r2SCAN predicts that LaScFe$_2$Ge$_2$C (Cm) has a stiffness matrix element C$_{44}$ of 74.8 GPa, a stiffness matrix element C$_{55}$ of 48.4 GPa, a stiffness matrix element C$_{66}$ of 51.8 GPa, a stiffness matrix element C$_{15}$ of 11.3 GPa, a stiffness matrix element C$_{25}$ of 7.6 GPa and a stiffness matrix element C$_{35}$ of -17.0 GPa.

r2SCAN predicts that Y3Ga3Al (C2/m) has a stiffness matrix element C$_{11}$ of 140 GPa, a stiffness matrix element C$_{12}$ of 54.2 GPa, a stiffness matrix element C$_{13}$ of 35.8 GPa, a stiffness matrix element C$_{22}$ of 132 GPa, a stiffness matrix element C$_{23}$ of 45.2 GPa and a stiffness matrix element C$_{33}$ of 145 GPa.

r2SCAN+U+rVV10 predicts that (NH$_4$)$_2$CrF$_5$·6H$_2$O (P$\bar{3}$c1) has a cell volume per atom of 7.9 Å³ per atom.

r2SCAN gives CaLa$_2$Co$_4$Ga$_2$ (C2/m) a La NQCC (absolute value) of 70.2 MHz, a La NQR frequency ν$_{NQR}$ (highest line) of 14.0 MHz, a main component V$_{zz}$ of the EFG tensor at Ga of 9.21 ×10²¹ V/m², an asymmetry parameter η of the Ga EFG tensor of 0.32, a Ga NQCC (absolute value) of 38.1 MHz and a Ga NQR frequency ν$_{NQR}$ (highest line) of 19.4 MHz.

r2SCAN gives Ca$_3$Ir$_2$Zn$_9$ (Immm) a stiffness matrix element C$_{11}$ of 141 GPa, a stiffness matrix element C$_{12}$ of 42.6 GPa, a stiffness matrix element C$_{13}$ of 71.3 GPa, a stiffness matrix element C$_{22}$ of 108 GPa, a stiffness matrix element C$_{23}$ of 45.8 GPa and a stiffness matrix element C$_{33}$ of 104 GPa.

r2SCAN predicts that Ir$_3$Cu$_2$ (R$\bar{3}$m) has an average Bader charge of Ir of -0.19 e and an average Bader charge of Cu of 0.28 e.

r2SCAN gives HfNbNiP (P2$_1$/m) a stiffness matrix element C$_{46}$ of -15.5 GPa.

r2SCAN+rVV10 gives Ba$_2$Hf$_3$Se$_8$ (C2/m) a ratio of bulk to shear moduli (K/G) of 3.44, a longitudinal speed of sound of 3.24 km s⁻¹, a transverse elastic wave velocity v$_t$ of 1.48 km s⁻¹, a Debye-averaged speed of sound of 1.67 km s⁻¹, a Debye temperature T$_D$ of 160 K and a minimum lattice thermal conductivity κ$_{min}$ of 0.36 W/m·K.